Simulation summary

r²SCAN gives Zn substituting for W in amorphous W₃₆Si₁₄N₅₀ (mean of the per-site values) (remark: not checked against measurements; a learned potential made the glass; the glass settled further at some sites; only 2 sites gave a value; sites were chosen for an easy hop of the host's atom) an energy barrier for hopping into an adjacent W vacancy of 0.51 eV.